First-principles data

Formula	Space group	Case	Method	Remark	log₁₀ K_pair at 100 °C (dilute-limit equilibrium ratio of pair concentration to the product of isolated-solute concentrations, all per host atom)	log₁₀ K_pair at 400 °C (dilute-limit equilibrium ratio of pair concentration to the product of isolated-solute concentrations, all per host atom)
cubic Al	Fm-3m, no. 225	substitutional-interstitial Cu-B pair (Cu on the Al site), periodic simulation cell of 108 sites	PBEsol on rescaled r2SCAN geometries	not checked against measurements; takes r2SCAN's k-mesh correction, which is too large for this functional; may not be converged with the k-mesh; only an order of magnitude, with no vibrational entropy	2.1	1.9
cubic Cu	Fm-3m, no. 225	Cl–Cl solute pair (both atoms on Cu lattice sites), periodic simulation cell of 108 sites	r2SCAN	not checked against measurements; the two sharing one site, which wasn't tried, may be lower; the interaction reaches far, so further shells and periodic images may matter; only an order of magnitude, with no vibrational entropy	9.5	5.6